Relaxed structures from a DFT study of Zn on Si's site near the interface of amorphous SiO2 on amorphous InGaZnO4

They can include metastable forms and reference structures, such as a clean host or a free molecule. Learned potentials proposed many of the starting structures, and made any amorphous part.

A periodic cell (Ga20In20O150Si34Zn21, charge +2), relaxed in r2SCAN:
245
Lattice="11 0 0 0 11 0 0 0 26.3236" pbc="T T T"
Si 9.421 10.016 0.035
O 7.738 9.895 0.179
O 9.962 0.485 0.251
Zn 8.968 2.028 0.382
O 6.894 4.679 0.405
O 1.565 7.537 0.516
Zn 0.418 5.893 0.618
O 4.476 4.002 0.668
Ga 6.388 0.074 0.783
O 7.029 1.752 0.834
O 2.229 2.551 0.751
O 2.226 10.458 0.846
In 5.333 5.927 1.021
O 9.509 6.135 1.081
O 6.493 7.667 1.2
O 10.056 9.049 1.202
In 8.486 7.719 1.811
O 9.183 3.226 1.942
Ga 0.953 8.755 1.901
Zn 3.014 3.938 2.017
In 1.937 1.03 2.196
O 1.075 4.773 2.183
O 6.022 10.674 2.537
Zn 4.596 9.357 2.721
Zn 7.734 2.336 2.797
Ga 10.709 3.628 2.816
O 4.272 5.481 2.816
O 2.776 8.491 2.882
O 0.094 7.509 3.118
O 0.752 10.279 3.118
O 5.959 2.865 3.244
O 0.45 2.03 3.302
O 3.51 10.967 3.406
O 3.095 2.578 3.471
O 8.14 8.555 3.682
Ga 5.538 4.534 3.856
O 6.985 5.661 3.942
Zn 0.84 5.894 3.878
Zn 3.662 7.033 3.873
Zn 7.442 10.315 3.864
O 8.482 0.963 4.075
In 5.051 1.206 4.069
Ga 2.22 9.884 4.188
O 5.147 8.238 4.371
O 10.371 4.516 4.475
In 10.559 0.649 4.581
In 9.953 8.148 4.734
Zn 6.843 7.41 4.937
O 2.379 6.154 5.009
Ga 2.51 2.194 5.187
In 8.414 4.89 5.303
O 6.232 10.916 5.324
O 1.648 0.563 5.428
O 4.734 4.586 5.514
O 7.213 3.242 5.739
O 2.579 9.025 5.741
O 10.327 9.902 5.67
O 8.585 6.922 5.824
O 4.181 1.814 5.941
Zn 5.064 9.349 6.021
O 0.143 7.068 6.134
In 7.839 1.283 6.274
O 10.024 1.875 6.295
O 1.832 3.545 6.309
Zn 10.842 3.669 6.337
Ga 3.127 4.971 6.341
Ga 1.863 7.515 6.523
Ga 5.644 3.587 6.822
O 6.253 7.983 6.979
O 9.416 4.792 7.289
In 2.009 10.502 7.276
O 2.977 6.401 7.482
Ga 9.951 6.649 7.51
Zn 9.977 9.889 7.559
O 4.25 10.156 7.589
O 8.106 10.638 7.583
Ga 4.489 0.985 7.694
O 6.097 1.863 7.651
O 6.524 4.973 7.811
O 3.961 3.902 7.924
Ga 7.505 8.926 7.939
O 1.551 8.658 8.227
O 2.727 1.246 8.293
Zn 10.302 1.673 8.31
O 9.201 8.186 8.26
O 0.265 0.013 8.441
Zn 5.685 6.668 8.436
O 8.483 2.276 8.503
Ga 2.357 3.033 8.466
Ga 7.956 4.074 8.617
O 0.519 3.248 8.752
O 0.324 6.184 8.781
Ga 6.843 1.457 9.399
In 2.265 6.964 9.416
O 4.337 7.643 9.508
O 5.047 0.702 9.727
Ga 10.754 4.693 9.653
O 6.837 9.077 9.661
Zn 4.838 4.125 9.833
In 4.752 9.615 9.792
Zn 0.881 9.618 9.937
O 6.615 3.279 9.976
O 8.927 4.939 9.951
O 3.121 3.054 10.255
O 6.257 6.114 10.481
O 3.454 5.577 10.591
O 2.802 10.113 10.732
O 10.318 10.333 10.835
O 7.688 0.693 10.877
In 3.108 1.123 10.921
In 8.374 9.584 10.954
O 1.347 8.022 11.088
Ga 7.911 5.872 11.242
O 0.515 4.981 11.321
Ga 4.748 6.739 11.347
O 9.777 2.527 11.418
Zn 2.348 4.275 11.528
O 8.936 7.345 11.682
Ga 10.574 0.899 11.818
In 7.752 2.675 11.816
O 1.261 1.613 11.948
O 4.747 8.523 12.04
O 5.723 2.522 12.397
In 0.139 6.912 12.365
Zn 10.586 3.842 12.617
O 7.622 4.652 12.6
In 2.678 8.964 12.723
O 7.576 9.487 12.895
O 3.594 1.081 13.011
O 4.548 5.715 13.072
O 9.89 0.049 13.378
O 2.18 6.873 13.378
Si 5.076 1.503 13.524
O 2.421 4.166 13.454
Ga 5.73 9.179 13.547
O 10.234 5.501 13.637
Zn 8.511 7.897 13.601
O 5.92 0.126 13.677
O 10.407 8.405 13.695
O 1.349 10.212 13.735
Zn 7.896 0.21 13.806
In 5.948 4.245 13.868
Si 3.092 5.617 13.894
In 1.889 2.008 13.971
O 8.198 2.108 14.015
O 10.839 2.678 14.13
Si 10.823 9.907 14.137
O 6.611 7.694 14.352
O 4.051 9.208 14.5
O 5.036 2.551 14.738
Si 9.45 2.562 14.98
Si 9.765 5.463 15.189
O 8.645 6.658 15.378
O 9.083 4.043 15.527
O 6.372 5.255 15.534
O 3.427 5.617 15.472
Si 6.987 6.703 15.607
O 10.371 10.057 15.695
O 2.147 1.996 15.944
O 0.045 5.704 16.12
Si 4.029 9.655 16.084
O 9.711 1.565 16.214
O 5.371 10.535 16.269
O 7.889 10.77 16.381
O 2.728 10.496 16.506
Si 9.49 0.022 16.645
O 4.423 3.691 17.026
Si 3.591 5.057 16.993
O 6.619 7.391 17.007
Si 2.461 0.982 17.141
O 4.179 8.397 17.065
Si 6.513 0.138 17.22
O 6.295 1.733 17.374
O 2.093 4.856 17.586
Si 0.607 5.495 17.616
Si 4.967 2.495 17.947
O 4.442 6.054 17.949
Si 5.227 7.452 17.853
O 3.771 1.401 18.015
O 1.225 0.927 18.175
O 9.874 10.777 18.178
O 0.675 6.981 18.253
O 10.591 4.558 18.461
O 6.533 10.456 18.682
Si 10.892 0.712 19.044
O 10.075 2.086 19.284
O 5.722 8.015 19.288
O 5.381 3.087 19.398
O 2.686 8.132 19.579
Si 10.363 3.599 19.744
Si 1.258 7.372 19.696
Si 5.942 9.526 19.864
O 4.451 9.962 20.344
O 0.26 0.017 20.443
O 3.168 3.919 20.495
O 1.478 6.02 20.544
O 0.244 8.373 20.458
O 0.688 3.532 20.652
Si 4.761 3.835 20.679
O 9.155 4.162 20.686
O 5.258 5.375 20.845
Si 3.393 8.855 20.856
Si 1.827 4.553 21.1
O 6.874 9.579 21.175
Si 0.647 9.708 21.295
O 2.227 9.633 21.66
O 4.074 7.68 21.757
O 5.116 3.029 22.028
Si 5.029 6.414 22.063
Si 8.875 3.939 22.264
O 6.492 6.951 22.443
O 6.145 0.709 22.515
O 7.705 2.856 22.455
O 1.936 4.707 22.707
O 10.865 9.735 22.688
Si 6.819 10.251 22.667
Si 6.251 2.273 22.894
O 8.948 7.91 22.862
O 10.262 3.511 22.984
O 8.448 5.307 23.062
O 8.37 10.477 23.116
O 4.392 5.583 23.331
Si 7.85 6.805 23.259
Si 9.491 9.351 23.392
O 6.059 9.359 23.763
Si 2.948 5.089 23.894
O 6.04 2.451 24.47
Si 10.591 3.544 24.566
O 2.347 6.373 24.711
O 3.049 3.729 24.802
O 0.765 2.48 24.883
O 7.552 6.889 24.873
O 9.784 9.268 24.977
O 2.996 0.965 25.131
O 2.836 9.14 25.059
O 9.123 3.213 25.246
O 10.825 5.026 25.235
Si 2.292 2.423 25.442
In 6.133 8.471 25.568
Si 2.741 7.622 25.673
In 8.635 5.233 25.781
Si 3.219 10.516 25.88
Zn 5.936 3.14 26.157
O 4.287 7.333 26.151
O 4.839 10.342 26.306

A periodic cell (Ga20In20O150Si34Zn21), relaxed in r2SCAN:
245
Lattice="11 0 0 0 11 0 0 0 26.3236" pbc="T T T"
O 10.044 0.553 0.027
O 7.788 10.012 0.096
Zn 9.067 2.059 0.428
O 1.544 7.679 0.514
Zn 0.391 6.037 0.635
Ga 6.431 0.13 0.762
O 7.08 1.812 0.793
O 6.91 4.816 0.796
O 2.559 2.738 0.873
O 2.436 10.656 0.901
O 9.504 6.242 1.122
O 6.612 7.867 1.135
In 5.348 6.276 1.199
O 10.075 9.196 1.206
O 9.115 3.333 1.923
In 8.58 7.849 1.873
Ga 0.905 8.804 1.988
O 0.934 4.902 2.231
In 2.017 1.159 2.253
Zn 2.729 4.123 2.324
O 5.983 10.736 2.49
O 4.206 5.441 2.691
Zn 4.524 9.464 2.748
Zn 7.676 2.414 2.772
Ga 10.604 3.701 2.846
O 2.69 8.557 2.892
O 5.86 2.892 3.144
O 0.752 10.388 3.101
O 0.403 2.099 3.223
O 10.953 7.61 3.159
O 3.503 0.035 3.507
O 3.049 2.668 3.588
O 8.079 8.63 3.713
Ga 5.482 4.534 3.833
Zn 7.387 10.394 3.846
O 6.892 5.699 3.909
Zn 3.561 7.101 3.904
O 8.45 1.02 4.025
Zn 0.646 5.998 4.012
In 5.045 1.279 4.125
Ga 2.167 9.972 4.229
O 5.069 8.272 4.322
O 10.262 4.556 4.502
In 10.526 0.724 4.55
In 9.852 8.234 4.824
O 2.329 6.112 4.937
Zn 6.767 7.445 4.923
Ga 2.491 2.23 5.286
In 8.295 4.924 5.341
O 6.195 10.956 5.323
O 1.615 0.613 5.443
O 4.672 4.624 5.484
O 7.103 3.241 5.659
O 2.51 9.047 5.741
O 10.36 9.976 5.688
O 8.52 6.943 5.831
O 4.182 1.894 5.992
Zn 5.027 9.379 6.013
O 0.11 7.052 6.1
In 7.834 1.331 6.288
O 9.992 1.911 6.255
O 1.773 3.592 6.35
Ga 3.067 5.016 6.322
Zn 10.777 3.693 6.355
Ga 1.782 7.588 6.591
Ga 5.559 3.582 6.805
O 6.19 8.008 6.97
O 9.361 4.808 7.28
In 1.944 10.534 7.303
O 2.918 6.436 7.457
Ga 9.906 6.649 7.499
O 8.063 10.632 7.534
Zn 9.94 9.947 7.59
O 4.184 10.173 7.58
Ga 4.46 0.99 7.742
O 6.067 1.875 7.651
O 6.505 4.983 7.739
O 3.922 3.954 7.928
Ga 7.467 8.925 7.918
O 9.173 8.203 8.218
O 1.504 8.662 8.227
O 2.687 1.292 8.259
Zn 10.28 1.704 8.332
O 8.441 2.287 8.444
Zn 5.66 6.665 8.419
O 0.238 0.046 8.455
Ga 2.323 3.069 8.479
Ga 7.895 4.076 8.623
O 0.486 3.276 8.769
O 0.289 6.195 8.764
Ga 6.816 1.482 9.385
In 2.237 6.973 9.429
O 4.308 7.638 9.491
O 6.81 9.082 9.644
O 4.999 0.71 9.71
Ga 10.717 4.716 9.663
In 4.724 9.612 9.784
O 6.584 3.31 9.949
Zn 4.803 4.117 9.861
O 8.892 4.944 9.933
Zn 0.859 9.648 9.989
O 3.091 3.051 10.259
O 6.249 6.124 10.469
O 3.431 5.572 10.591
O 2.788 10.12 10.729
O 7.646 0.703 10.826
In 8.323 9.658 10.943
O 10.28 10.337 10.878
In 3.089 1.13 10.962
O 1.347 8.007 11.107
O 0.49 4.991 11.321
Ga 7.89 5.849 11.259
Ga 4.736 6.728 11.338
O 9.731 2.521 11.431
Zn 2.309 4.27 11.532
O 8.946 7.297 11.688
Ga 10.539 0.904 11.848
In 7.703 2.632 11.825
O 1.235 1.614 11.968
O 4.736 8.515 12.014
O 5.673 2.486 12.347
In 0.113 6.91 12.372
Zn 10.541 3.839 12.616
O 7.593 4.619 12.599
In 2.668 8.939 12.715
O 7.574 9.492 12.879
O 3.564 1.074 13.037
O 4.539 5.699 13.063
O 9.897 0.061 13.437
O 2.171 6.856 13.395
Si 5.064 1.505 13.523
O 2.415 4.149 13.453
Ga 5.741 9.18 13.508
Zn 8.507 7.898 13.565
O 5.898 0.115 13.66
O 10.247 5.495 13.672
O 10.403 8.402 13.722
O 1.358 10.19 13.737
Zn 7.877 0.19 13.879
In 5.916 4.18 13.877
Si 3.088 5.599 13.883
In 1.874 2.004 13.999
O 8.187 2.104 14.036
O 10.833 2.688 14.145
Si 10.833 9.903 14.15
O 6.6 7.677 14.318
O 4.053 9.182 14.469
O 5.037 2.499 14.768
Si 9.445 2.562 14.984
Si 9.753 5.459 15.212
O 8.633 6.649 15.39
O 6.361 5.236 15.512
O 3.419 5.576 15.464
O 9.078 4.037 15.555
Si 6.972 6.684 15.562
O 10.431 10.058 15.729
O 2.057 1.964 15.986
Si 4.03 9.623 16.045
O 9.715 1.574 16.234
O 0.012 5.697 16.18
O 5.391 10.472 16.257
O 7.916 10.758 16.316
O 2.744 10.477 16.477
Si 9.514 0.025 16.635
O 4.432 3.648 17.026
Si 3.591 4.999 16.971
O 6.59 7.375 16.96
O 4.142 8.354 17.02
Si 2.451 0.943 17.142
Si 6.541 0.09 17.178
O 6.304 1.675 17.381
O 2.096 4.767 17.569
Si 0.629 5.441 17.642
Si 5.198 7.409 17.794
Si 4.971 2.446 17.932
O 4.414 6.016 17.927
O 3.771 1.36 18.009
O 1.26 0.805 18.232
O 9.842 10.786 18.187
O 0.77 6.912 18.301
O 10.634 4.522 18.533
O 6.628 10.37 18.618
Si 10.908 0.642 19.076
O 5.704 7.951 19.231
O 10.171 2.049 19.372
O 5.391 3.047 19.382
O 2.779 8.148 19.554
Si 1.408 7.301 19.716
Si 10.433 3.568 19.821
Si 6.036 9.439 19.793
O 4.583 9.957 20.323
O 1.75 5.959 20.54
O 0.376 8.243 20.528
O 0.214 10.888 20.465
O 0.747 3.549 20.746
O 3.236 3.718 20.695
Si 4.842 3.771 20.706
O 9.229 4.117 20.77
O 5.213 5.354 20.803
Si 3.494 8.879 20.823
O 7.028 9.359 21.052
Si 1.937 4.505 21.201
Si 0.728 9.622 21.315
O 2.324 9.671 21.611
O 4.155 7.707 21.738
O 5.382 3.028 22.022
Si 5.084 6.415 22.016
O 6.372 0.597 22.087
Si 8.969 3.864 22.35
O 6.578 6.89 22.348
O 7.914 2.685 22.544
Si 6.965 10.151 22.484
O 0.004 9.58 22.741
Si 6.43 2.054 22.776
O 2.002 4.749 22.806
O 9.036 7.781 22.89
O 8.507 10.363 22.976
O 10.378 3.554 23.096
O 8.425 5.208 23.111
O 4.462 5.644 23.323
Si 7.875 6.725 23.252
Si 9.582 9.236 23.38
O 6.158 9.354 23.624
Si 3.03 5.227 23.952
O 6.087 1.851 24.312
Si 10.645 3.711 24.683
O 2.442 6.555 24.701
O 7.5 6.859 24.851
O 3.201 3.939 24.962
O 9.793 9.201 24.977
O 0.86 2.728 25.124
O 2.832 9.319 25.074
O 3.051 1.161 25.157
O 9.159 3.362 25.339
O 10.841 5.22 25.257
In 6.206 8.6 25.484
Si 2.419 2.625 25.574
Si 2.748 7.804 25.702
Zn 6.09 2.85 25.794
In 8.594 5.321 25.887
Si 3.308 10.691 25.869
O 5.69 4.623 26.201
O 4.285 7.552 26.238
O 4.943 10.463 26.158
Si 9.467 10.09 26.289

A periodic cell (Ga20In20O150Si34Zn21), relaxed in r2SCAN:
245
Lattice="11 0 0 0 11 0 0 0 26.3236" pbc="T T T"
O 10.094 0.488 0.078
O 7.835 9.914 0.117
Zn 9.156 2.017 0.488
O 1.558 7.61 0.509
Zn 0.378 5.97 0.615
Ga 6.476 0.013 0.806
O 7.194 1.656 0.853
O 2.568 2.706 0.867
O 6.114 4.252 0.879
O 2.527 10.621 0.928
O 9.463 6.137 1.044
O 6.647 7.752 1.116
In 5.351 6.201 1.178
O 10.119 9.09 1.164
In 8.614 7.765 1.854
O 9.071 3.304 1.963
Ga 0.899 8.726 1.993
In 2.009 1.119 2.245
O 0.909 4.857 2.228
Zn 2.709 4.086 2.319
O 5.957 10.643 2.512
O 4.163 5.42 2.701
Zn 7.666 2.326 2.803
Zn 4.468 9.417 2.754
Ga 10.582 3.66 2.852
O 2.655 8.499 2.911
O 10.905 7.531 3.139
O 0.735 10.333 3.087
O 0.368 2.04 3.189
O 5.842 2.817 3.165
O 3.475 10.991 3.531
O 3.014 2.631 3.589
O 8.079 8.575 3.676
Ga 5.45 4.479 3.81
O 6.87 5.638 3.867
Zn 3.553 7.039 3.898
Zn 7.359 10.32 3.875
Zn 0.634 5.948 4.021
O 8.431 0.945 4.056
In 5.026 1.214 4.147
Ga 2.132 9.933 4.242
O 5.049 8.222 4.329
O 10.256 4.51 4.513
In 10.513 0.68 4.551
In 9.829 8.185 4.819
Zn 6.748 7.395 4.883
O 2.305 6.088 4.959
Ga 2.473 2.196 5.291
In 8.278 4.885 5.32
O 6.174 10.9 5.345
O 1.592 0.581 5.449
O 4.658 4.583 5.473
O 7.097 3.203 5.663
O 2.507 9.014 5.749
O 10.381 9.918 5.675
O 8.482 6.901 5.804
O 4.161 1.855 5.998
Zn 4.998 9.323 6.027
O 0.088 7.014 6.101
In 7.824 1.294 6.295
O 9.982 1.871 6.257
Ga 3.062 4.982 6.332
O 1.761 3.558 6.361
Zn 10.761 3.655 6.368
Ga 1.769 7.547 6.584
Ga 5.553 3.555 6.802
O 6.177 7.979 6.984
O 9.341 4.778 7.274
In 1.94 10.5 7.309
O 2.918 6.41 7.462
Ga 9.902 6.606 7.508
O 8.082 10.59 7.515
Zn 9.949 9.891 7.575
O 4.171 10.146 7.596
Ga 4.446 0.965 7.748
O 6.055 1.846 7.652
O 6.489 4.959 7.735
O 3.912 3.922 7.922
Ga 7.459 8.899 7.918
O 9.16 8.158 8.208
O 1.481 8.628 8.221
O 2.673 1.264 8.272
Zn 10.261 1.663 8.335
O 8.427 2.265 8.449
Zn 5.649 6.645 8.42
O 0.226 0.009 8.452
Ga 2.304 3.043 8.474
Ga 7.889 4.061 8.615
O 0.466 3.24 8.773
O 0.29 6.152 8.76
Ga 6.796 1.481 9.396
In 2.23 6.956 9.429
O 4.299 7.629 9.499
O 6.81 9.09 9.645
O 4.988 0.701 9.72
Ga 10.711 4.683 9.675
In 4.721 9.601 9.795
O 6.571 3.308 9.946
Zn 4.786 4.104 9.855
O 8.886 4.934 9.928
Zn 0.848 9.638 9.992
O 3.072 3.045 10.255
O 6.254 6.134 10.463
O 3.437 5.561 10.593
O 2.779 10.113 10.735
O 7.636 0.711 10.837
In 8.317 9.672 10.945
O 10.275 10.346 10.885
In 3.079 1.123 10.958
O 1.339 8.001 11.098
O 0.486 4.987 11.326
Ga 7.893 5.854 11.251
Ga 4.739 6.728 11.335
O 9.729 2.53 11.434
Zn 2.307 4.268 11.535
O 8.949 7.298 11.688
In 7.7 2.644 11.824
Ga 10.537 0.914 11.855
O 1.232 1.621 11.967
O 4.739 8.522 12.013
O 5.672 2.51 12.348
In 0.11 6.916 12.371
Zn 10.525 3.854 12.625
O 7.6 4.63 12.6
In 2.669 8.944 12.714
O 7.578 9.502 12.883
O 3.566 1.091 13.031
O 4.547 5.715 13.066
O 9.899 0.072 13.444
O 2.174 6.872 13.386
Si 5.065 1.52 13.518
O 2.424 4.169 13.457
Ga 5.744 9.192 13.507
O 5.902 0.131 13.645
Zn 8.507 7.904 13.562
O 10.256 5.509 13.686
O 10.402 8.411 13.721
O 1.359 10.194 13.733
Zn 7.88 0.205 13.878
In 5.923 4.194 13.884
Si 3.095 5.621 13.883
In 1.879 2.03 13.987
O 8.19 2.121 14.045
O 10.835 2.701 14.144
Si 10.836 9.91 14.151
O 6.6 7.687 14.315
O 4.062 9.196 14.475
O 5.043 2.51 14.768
Si 9.45 2.577 14.99
Si 9.758 5.48 15.224
O 8.633 6.666 15.392
O 6.364 5.254 15.519
O 3.418 5.624 15.466
O 9.092 4.053 15.567
Si 6.972 6.703 15.565
O 10.442 10.067 15.733
O 2.095 2.023 15.966
Si 4.044 9.66 16.045
O 9.732 1.588 16.235
O 0.008 5.739 16.199
O 5.409 10.508 16.241
O 7.933 10.776 16.326
O 2.76 10.526 16.459
Si 9.532 0.04 16.639
O 4.432 3.699 17.012
Si 3.595 5.053 16.976
O 6.596 7.408 16.959
O 4.157 8.413 17.05
Si 2.478 0.998 17.12
Si 6.553 0.133 17.167
O 6.326 1.723 17.342
O 2.102 4.831 17.581
Si 0.63 5.494 17.659
Si 5.216 7.459 17.81
Si 4.995 2.494 17.899
O 4.428 6.065 17.933
O 3.801 1.402 17.989
O 1.275 0.883 18.194
O 9.877 10.813 18.191
O 0.763 6.963 18.325
O 10.641 4.574 18.556
O 6.619 10.437 18.62
Si 10.937 0.703 19.054
O 5.742 8.007 19.241
O 10.171 2.095 19.35
O 5.431 3.098 19.343
O 2.789 8.146 19.593
Si 1.384 7.354 19.749
Si 10.435 3.603 19.83
Si 6.042 9.506 19.802
O 4.576 9.991 20.324
O 0.298 10.985 20.445
O 3.222 3.84 20.514
O 0.371 8.346 20.524
Si 4.826 3.826 20.64
O 1.648 6.022 20.617
O 0.746 3.568 20.76
O 9.223 4.136 20.782
O 5.246 5.391 20.792
Si 3.514 8.895 20.845
O 7.025 9.493 21.071
Si 1.94 4.54 21.172
Si 0.762 9.714 21.31
O 2.352 9.693 21.637
O 4.201 7.733 21.755
O 5.25 3.044 21.972
Si 5.136 6.44 22.014
O 6.331 0.689 22.232
O 6.647 6.908 22.29
Si 8.963 3.913 22.364
Si 6.948 10.234 22.532
O 7.791 2.858 22.592
O 9.104 7.901 22.735
O 0.016 9.744 22.723
Si 6.321 2.188 22.83
O 2.113 4.683 22.781
O 8.492 10.45 23.025
O 10.353 3.495 23.093
O 8.557 5.317 23.132
Si 7.972 6.843 23.168
O 4.534 5.668 23.332
Si 9.606 9.332 23.342
O 6.156 9.37 23.628
Si 3.102 5.204 23.943
O 5.906 2.131 24.356
Si 10.689 3.652 24.671
O 2.468 6.529 24.665
O 7.66 7.046 24.758
O 9.838 9.207 24.931
O 3.264 3.937 24.987
O 0.931 2.691 25.071
O 2.863 9.278 25.094
O 3.1 1.122 25.166
O 10.892 5.181 25.199
O 9.234 3.309 25.384
In 6.242 8.546 25.469
Si 2.481 2.598 25.563
In 8.634 5.338 25.698
Si 2.762 7.754 25.698
Si 3.363 10.652 25.876
Zn 6.199 2.817 25.964
O 6.533 5.073 25.957
O 5 10.408 26.142
O 4.297 7.48 26.236
Si 9.509 10.03 26.284

A periodic cell (Ga20In20O150Si34Zn21), relaxed in r2SCAN:
245
Lattice="11 0 0 0 11 0 0 0 26.3236" pbc="T T T"
O 7.646 9.802 0.144
O 1.415 7.813 0.446
In 8.522 4.76 0.516
O 6.514 4.587 0.609
O 6.995 1.738 0.692
Ga 6.357 0.066 0.847
In 5.13 6.04 0.842
Zn 0.298 6.142 0.778
O 2.214 10.759 0.805
O 2.409 2.744 0.884
O 9.373 6.507 0.983
O 9.95 9.407 1.234
O 6.154 7.846 1.265
In 8.224 8.019 1.641
Ga 0.707 8.908 1.845
O 8.963 3.657 2.214
Zn 2.691 4.151 2.331
O 0.883 4.897 2.264
In 2.041 1.141 2.355
Zn 7.737 2.235 2.625
O 4.265 5.329 2.617
Zn 5.023 8.989 2.619
O 6.132 10.604 2.578
O 3.13 8.383 2.7
Ga 10.635 3.634 2.912
O 0.22 1.928 2.997
O 5.883 2.722 3.117
O 0.141 7.569 3.053
O 0.927 10.241 3.131
O 3.564 0.063 3.423
O 2.883 2.724 3.604
O 8.102 8.531 3.613
Ga 5.564 4.405 3.751
O 6.966 5.569 3.898
Zn 3.767 6.925 3.854
Ga 2.515 9.652 3.92
O 8.516 1.016 3.971
Zn 7.601 10.33 3.954
Zn 0.749 5.96 4.051
In 5.175 1.092 4.16
O 5.212 8.137 4.454
In 10.595 0.695 4.576
O 10.436 4.468 4.594
In 9.927 8.157 4.647
O 2.446 6.109 4.94
Zn 6.88 7.3 4.962
Ga 2.566 2.221 5.327
In 8.414 4.801 5.265
O 4.734 4.527 5.42
O 6.354 10.856 5.396
O 1.559 0.715 5.48
O 2.552 9.065 5.627
O 10.043 9.955 5.561
O 7.176 3.177 5.662
O 8.653 6.848 5.729
O 4.249 1.79 5.956
O 0.206 7.082 6.012
Zn 5.151 9.291 6.074
In 7.899 1.286 6.329
O 10.008 1.879 6.273
Ga 3.186 5.001 6.33
O 1.875 3.595 6.426
Zn 10.865 3.634 6.463
Ga 1.907 7.575 6.508
Ga 5.654 3.57 6.789
O 6.318 7.959 7.04
In 2.023 10.535 7.196
O 9.412 4.784 7.274
O 3.046 6.453 7.429
Ga 9.974 6.631 7.392
Zn 9.988 9.903 7.502
O 4.248 10.142 7.569
O 6.122 1.859 7.653
O 6.562 4.973 7.732
O 8.112 10.664 7.706
Ga 4.523 0.963 7.75
O 4.017 3.928 7.913
Ga 7.548 8.922 7.989
O 1.592 8.658 8.135
O 9.254 8.168 8.159
O 2.747 1.269 8.254
Zn 10.32 1.643 8.352
Ga 2.373 3.056 8.436
Zn 5.721 6.655 8.45
O 0.294 10.99 8.373
O 8.504 2.288 8.482
Ga 7.954 4.08 8.613
O 0.366 6.163 8.675
O 0.516 3.25 8.756
Ga 6.893 1.463 9.382
In 2.275 6.985 9.38
O 4.344 7.65 9.51
Ga 10.754 4.725 9.622
O 5.057 0.698 9.714
O 6.864 9.044 9.706
Zn 4.848 4.113 9.841
In 4.774 9.614 9.805
O 6.629 3.303 9.943
O 8.931 4.972 9.926
Zn 0.905 9.67 9.917
O 3.119 3.061 10.232
O 6.261 6.111 10.469
O 3.449 5.581 10.571
O 2.818 10.138 10.734
O 10.328 10.382 10.83
O 7.677 0.72 10.878
In 3.118 1.148 10.953
In 8.379 9.684 10.963
O 1.357 8.028 11.056
Ga 7.917 5.873 11.241
O 0.508 5.018 11.292
Ga 4.744 6.741 11.33
O 9.753 2.56 11.426
Zn 2.326 4.281 11.502
O 8.961 7.326 11.685
Ga 10.565 0.942 11.817
In 7.719 2.684 11.807
O 1.26 1.647 11.96
O 4.744 8.527 12.034
In 0.124 6.939 12.337
O 5.69 2.53 12.36
Zn 10.57 3.874 12.604
O 7.614 4.664 12.603
In 2.667 8.969 12.696
O 7.576 9.505 12.881
O 3.575 1.12 13.041
O 4.546 5.723 13.063
O 9.905 0.088 13.391
O 2.413 4.176 13.434
O 2.177 6.885 13.378
Si 5.075 1.547 13.531
Ga 5.736 9.214 13.522
Zn 8.508 7.915 13.57
O 5.901 0.149 13.657
O 10.266 5.531 13.666
O 10.409 8.428 13.696
O 1.36 10.215 13.746
Zn 7.881 0.236 13.777
In 5.936 4.218 13.879
Si 3.089 5.623 13.868
In 1.882 2.034 13.999
O 8.191 2.133 14.015
O 10.841 2.718 14.143
Si 10.825 9.932 14.128
O 6.598 7.739 14.369
O 4.036 9.244 14.48
O 5.048 2.539 14.781
Si 9.444 2.589 14.966
Si 9.753 5.484 15.197
O 8.634 6.677 15.392
O 9.067 4.065 15.531
O 6.349 5.283 15.522
O 3.408 5.59 15.456
Si 6.972 6.724 15.591
O 10.373 10.085 15.697
O 2.035 1.989 15.999
Si 4.003 9.684 16.054
O 9.692 1.602 16.221
O 0.004 5.699 16.186
O 5.339 10.57 16.271
O 7.869 10.797 16.36
O 2.709 10.509 16.53
Si 9.471 0.055 16.616
Si 3.589 5.035 16.968
O 6.598 7.393 17.011
O 4.154 8.412 17.023
O 4.449 3.698 17.071
Si 6.5 0.145 17.205
Si 2.413 0.986 17.175
O 6.282 1.727 17.448
O 2.098 4.777 17.57
Si 0.615 5.409 17.64
Si 5.186 7.456 17.808
O 4.381 6.073 17.928
Si 4.942 2.488 17.987
O 3.726 1.421 18.052
O 9.815 10.806 18.163
O 1.217 0.87 18.276
O 0.71 6.857 18.356
O 10.645 4.445 18.51
O 6.539 10.417 18.65
Si 10.851 0.644 19.089
O 5.638 8.003 19.267
O 10.092 2.033 19.456
O 5.349 3.071 19.46
O 2.678 8.177 19.57
Si 10.42 3.559 19.839
Si 1.366 7.247 19.758
Si 5.925 9.502 19.82
O 4.458 10.011 20.335
O 0.109 10.806 20.442
O 1.807 5.901 20.553
O 0.31 8.132 20.608
O 0.76 3.486 20.736
Si 4.858 3.811 20.793
O 9.3 4.254 20.801
O 5.111 5.419 20.815
Si 3.37 8.932 20.837
O 3.264 3.634 20.923
O 6.885 9.472 21.11
Si 1.921 4.446 21.233
Si 0.591 9.561 21.334
O 2.183 9.674 21.65
O 4.035 7.763 21.749
Si 4.98 6.491 22.016
O 5.569 3.195 22.113
O 6.33 0.707 22.267
O 8.147 2.606 22.429
Si 8.982 3.99 22.373
O 6.442 6.976 22.409
Si 6.784 10.183 22.574
O 10.795 9.532 22.724
Si 6.624 2.188 22.795
O 1.875 4.714 22.849
O 8.898 7.637 22.994
O 8.117 5.14 23.116
O 10.358 3.834 23.203
O 8.302 10.225 23.184
O 4.308 5.711 23.314
Si 7.663 6.666 23.415
Si 9.435 9.093 23.44
O 5.807 9.504 23.64
Si 2.843 5.422 23.886
O 6.58 2.206 24.422
O 2.203 6.748 24.523
Si 10.697 3.791 24.789
O 0.867 2.627 24.937
O 7.159 6.911 24.94
O 3.079 4.064 25.022
O 9.735 9.021 25.027
O 2.764 9.419 25.024
O 3.148 1.237 25.166
Zn 8.267 1.726 25.358
In 5.934 8.567 25.421
O 9.265 3.39 25.491
O 0.212 5.103 25.507
Si 2.298 2.554 25.629
Si 2.581 7.906 25.612
O 9.611 0.568 25.887
O 4.293 4.294 25.854
Si 3.234 10.737 25.896
Zn 5.857 3.062 25.971
O 4.102 7.474 26.041
Si 9.318 10.06 26.189
O 4.835 10.446 26.263
